{"compound": "La2AgCd3", "space_group": "P-6m2", "system": "at 1.5 GPa", "method": "hybrid DFT (HSE06)", "lowest optical phonon at the zone centre (negative if imaginary) [cm⁻¹]": 55.57}
{"compound": "NaGaSnO4", "space_group": "I-4", "method": "DFT (PBEsol)", "lowest optical phonon at the zone centre (negative if imaginary) [cm⁻¹]": 136.8}
{"compound": "FeIr2Ta", "space_group": "I-4m2", "system": "in the CrFeIr2 lattice", "method": "DFT (PBEsol)", "lowest optical phonon at the zone centre (negative if imaginary) [cm⁻¹]": 159.0}
{"compound": "Sb4Si3", "space_group": "P63/m", "method": "hybrid DFT (HSE06)", "lowest optical phonon at the zone centre (negative if imaginary) [cm⁻¹]": -135.8}
{"compound": "BaPtZn", "space_group": "P63/mmc", "method": "DFT (r2SCAN)", "lowest optical phonon at the zone centre (negative if imaginary) [cm⁻¹]": 48.87, "resistivity from phonons at 300 K (in the basal plane) [μΩ cm]": 14.27, "resistivity from phonons at 300 K (along c) [μΩ cm]": 24.41, "electron-phonon coupling constant λ": 0.235, "electrons' mean free path at 300 K [nm]": 14.26}
{"compound": "Mo2NiAl3", "space_group": "R-3m", "method": "hybrid DFT (HSE06)", "lowest optical phonon at the zone centre (negative if imaginary) [cm⁻¹]": 144.2}
{"compound": "Rb3CuI2", "space_group": "Immm", "method": "hybrid DFT (HSE06)", "lowest optical phonon at the zone centre (negative if imaginary) [cm⁻¹]": 36.91}
{"compound": "ordered BeSn0.5Ge0.5SbAs", "space_group": "C2", "method": "DFT (r2SCAN)", "lowest optical phonon at the zone centre (negative if imaginary) [cm⁻¹]": 75.32}
{"compound": "AlB8Mo2Ta", "space_group": "P6/mmm", "method": "PET-OMAD-S (machine-learned potential)", "lowest optical phonon at the zone centre (negative if imaginary) [cm⁻¹]": 89.90}
{"compound": "BaCuZn2", "space_group": "R3m", "method": "PET-OMAD-S (machine-learned potential)", "lowest optical phonon at the zone centre (negative if imaginary) [cm⁻¹]": 51.89}
{"compound": "Al5NbTi2", "space_group": "Pmmm", "method": "DFT (PBEsol)", "lowest optical phonon at the zone centre (negative if imaginary) [cm⁻¹]": 160.6, "electron-phonon coupling constant λ": 0.239, "electrons' mean free path at 300 K [nm]": 10.42}
{"compound": "WMoNiAl", "space_group": "F-43m", "method": "DFT (r2SCAN)", "lowest optical phonon at the zone centre (negative if imaginary) [cm⁻¹]": 163.3}
{"compound": "CdHg2Se2Te", "space_group": "Imm2", "method": "DFT (r2SCAN)", "lowest optical phonon at the zone centre (negative if imaginary) [cm⁻¹]": 19.65}
{"compound": "AuSbSr", "space_group": "P63/mmc", "method": "N12", "lowest optical phonon at the zone centre (negative if imaginary) [cm⁻¹]": 15.54}
{"compound": "In2AlBAs4", "space_group": "Amm2", "method": "DFT (PBEsol)", "lowest optical phonon at the zone centre (negative if imaginary) [cm⁻¹]": 42.35}
{"compound": "Al2O6W", "space_group": "P-31m", "system": "biaxially strained by -1.2% in the (0001) plane", "method": "DFT (PBEsol)", "lowest optical phonon at the zone centre (negative if imaginary) [cm⁻¹]": 262.5, "mean electronic relative permittivity": 5.292, "long-wavelength refractive index (mean over directions)": 2.300, "birefringence (extraordinary less ordinary index)": 0.216}